Computed values

* Hf₂N in P4₂/mnm, no. 136, +3.6% biaxial strain in the (001) plane, other dimensions held: DFT (PBEsol) mean nearest-neighbour distance 2.245 Å, shortest Hf nearest-neighbour distance 2.245 Å, first-shell Hf bond distance (max.) 2.310 Å
* NbVS3Te in P3m1: PBE+D3(BJ) calculated E_gap 0.00 eV
* Cu3Au-type AuAg₃: EAM (force field) Hill shear modulus 34.32 GPa, Hill Young's modulus EH 93.50 GPa, stiffness matrix element C11 137.3 GPa, stiffness matrix element C12 100.7 GPa, stiffness matrix element C44 52.23 GPa
* ZrTiSi2 in Pmn21, +1.2% biaxial strain in the (001) plane: DFT (PBE) lattice parameter a 3.773 Å, lattice constant b 6.851 Å, c lattice constant 5.151 Å, theoretical density 4.871 g cm⁻³, mean nearest-neighbour distance 2.561 Å, shortest Si nearest-neighbour distance 2.462 Å
* Ga₄TeSeS₂ in P3m1, no. 156, -1.2% biaxial strain in the (0001) plane: PBE+D3(BJ) (remark: without LO-TO splitting) highest optical phonon frequency at Γ 337 cm-1
* TaNbVN3 in P3m1: PET-OMAD-S (machine-learned potential) Hill shear modulus 208.5 GPa, Hill Young's modulus EH 510.9 GPa, stiffness matrix element C11 561.2 GPa, stiffness matrix element C12 168.3 GPa, stiffness matrix element C13 152.8 GPa, stiffness matrix element C33 734.8 GPa
* In₂GaAlS₆ in R3, no. 146: PBE+D3(BJ) atomic volume 19.8 A^3/atom
* K₅AgTe₃ in P-62m, no. 189: PET-MAD-S 1.6 (machine-learned potential) atomic volume 43.8 A^3/atom